compound	symmetry	method	result
K3LaPu2S6	C2/m	r2SCAN+rVV10	E above hull 1 meV/atom; energy of cohesion 4.79 eV per atom; density 4.72 g/cc; ΔH_f (incl. SOC) -2.036 eV per atom
SnLa₃O	Cmmm	r2SCAN+rVV10	bulk modulus B_0 65 GPa